According to RPBE on rescaled r²SCAN geometries, decohesion at a (111) layer of tellurium atoms substituting for aluminum in Al (aluminium) [Fm-3m] (Γ_Te = 3.63 nm⁻² (1 per 4 primitive 2D cells), cell charge q = 0, cleaved between atomic planes spaced by 2.30 Å) (remark: the same calculation in r2SCAN missed its lab check; the guests' form in the crystal is probably only metastable) has a change in the relaxed work of separation per Te atom (its segregation energy from the crystal to the new surface, negative if it embrittles) of -2.21 eV and a relative change in the relaxed work of separation (from the pure crystal's) of -81.9 %.